First-principles data

TiN(111) covered by a complete O layer continuing the N sublattice, with H on one third of the O atoms, reaction CoCp(CO)2 → Co(C5H5)(CO)* + CO (CoCp(CO)2 = dicarbonyl(cyclopentadienyl)cobalt), 0.93 nm² cell by optB88-vdW//r2SCAN+rVV10 (remark: not checked against measurements) → overall energy change of reaction from isolated reactants to isolated products 0.99 eV
a-HfO2 (6.7 OH/nm²), reaction O-H* + LaCp3 → O-La(C5H5)2* + CpH (LaCp3 = tris(cyclopentadienyl)lanthanum) at a full inhibitor layer of aniline (bound by aniline + OH* → C6H6N* + H2O; 4.2 per nm²), 1.19 nm² cell by ωB97M-V//r2SCAN+rVV10 (remark: not checked against measurements; a surface atom is drawn up, over an unknown barrier; one patch of a glass that a learned potential made) → energy of the adsorbed products relative to the separated reactants 1.10 eV, overall energy change of reaction from isolated reactants to isolated products 1.55 eV